Simulation summary

Calculations on a short-circuited RuAl(110)/Hf0.5Zr0.5O2(001)/RuAl(110) capacitor with a ferroelectric Pca2_1 film (4 cation planes thick, ordered alloy, CsCl-type RuAl strained to fit the film, abrupt single-domain model, polarization counted from cubic fluorite, at the interface that the polarization points away from) with r2SCAN+rVV10 (remark: not checked against measurements) yield a Zr(film)–Al(electrode) contacts per unit interface area of 2.5 per nm², a shortest Zr(film)–Al(electrode) distance of 2.97 Å, an average contact length d_avg from zirconium in the film to aluminum in the electrode of 2.98 Å, a Hf(film)–Al(electrode) contacts per unit interface area of 5.0 per nm², a shortest Hf(film)–Al(electrode) distance of 3.06 Å and an average contact length d_avg from hafnium in the film to aluminum in the electrode of 3.23 Å. With r2SCAN+rVV10, we obtain for a shorted capacitor of polar (Pca21) ZrO2 (001) between CoAl(110) electrodes (8 cation planes thick, CsCl-type CoAl strained to fit the film, abrupt single-domain model, polarization counted from cubic fluorite, at the interface that the polarization points away from) (remark: not checked against measurements; the electrode is strained by up to 6.5%) a Zr(film)–Al(electrode) contacts per unit interface area of 15.0 per nm², a shortest Zr(film)–Al(electrode) distance of 2.93 Å, an average contact length d_avg from zirconium in the film to aluminum in the electrode of 3.23 Å, a Zr(film)–Co(electrode) contacts per unit interface area of 10.0 per nm², a shortest Zr(film)–Co(electrode) distance of 3.10 Å and an average contact length d_avg from zirconium in the film to cobalt in the electrode of 3.22 Å.